Computed values

According to r2SCAN, As2Te2Se (space group Immm) has a density ρ of 6.043 g/cc, a mean distance to the closest neighbouring atom of 2.778 Å, a lattice parameter a of 3.900 Å, a b-axis lattice constant of 5.814 Å, a lattice parameter c of 11.73 Å and an average distance from the As site to its 6 nearest neighbors of 2.825 Å. At the PBEsol level, ZnMoS4 (space group P2/c) shows a density ρ of 4.002 g/cc, a mean distance to the closest neighbouring atom of 2.271 Å, a lattice parameter a of 5.496 Å, a b-axis lattice constant of 7.735 Å, a lattice parameter c of 5.677 Å and an angle between the a and c axes of the conventional cell of 95.37 °. According to r2SCAN, Cs2TlCl3 (space group Immm) has a density ρ of 4.043 g/cc, a mean distance to the closest neighbouring atom of 3.337 Å, a lattice parameter a of 4.798 Å, a b-axis lattice constant of 6.832 Å, a lattice parameter c of 14.45 Å and an average distance from the Cs site to its 6 nearest neighbors of 3.457 Å. According to r2SCAN, Sr6ZrSe8 (space group Fm-3m) has a density ρ of 4.362 g/cc, a mean distance to the closest neighbouring atom of 2.936 Å, a lattice parameter a of 12.39 Å and an average distance from the Sr site to its 6 nearest neighbors of 3.110 Å.